Within r2SCAN meta-GGA, Ga$_{3}$CoZr$_{4}$ (Pmm2) is found to have a volume of 18.5 Å³/atom.